First-principles data

compound & case & theory & result \\
\hline
polar orthorhombic (Pca21) ZrO2 with Y on 6.25% of the cation sites and Cl on 3.12% of the anion sites & stress-free, one quasi-random Zr30Y2O62Cl2 cell & r²SCAN+rVV10 & mean Y charge state from Bader partitioning, positive for electron loss 2.24 e; mean Zr charge state from Bader partitioning, positive for electron loss 2.68 e; mean O charge state from Bader partitioning, positive for electron loss -1.35 e; mean Cl charge state from Bader partitioning, positive for electron loss -0.70 e \\
Y/Mo-codoped HfO2 in the antipolar Pbca phase, 6.25 cation% Y and 3.12 cation% Mo & fully relaxed, single Hf29Y2MoO64 SQS & r²SCAN+rVV10 & mean Y charge state from Bader partitioning, positive for electron loss 2.25 e; mean Hf charge state from Bader partitioning, positive for electron loss 2.73 e; mean Mo charge state from Bader partitioning, positive for electron loss 2.85 e; mean O charge state from Bader partitioning, positive for electron loss -1.35 e \\
tetragonal (P42/nmc) Hf0.5Zr0.5O2 co-doped with 6.25 at.% Y and 3.12 at.% W (cation basis) & fully relaxed, single Zr15Hf14Y2WO64 SQS & r²SCAN+rVV10 & mean Y charge state from Bader partitioning, positive for electron loss 2.26 e; mean Hf charge state from Bader partitioning, positive for electron loss 2.74 e; mean Zr charge state from Bader partitioning, positive for electron loss 2.70 e; mean W charge state from Bader partitioning, positive for electron loss 3.10 e; mean O charge state from Bader partitioning, positive for electron loss -1.35 e \\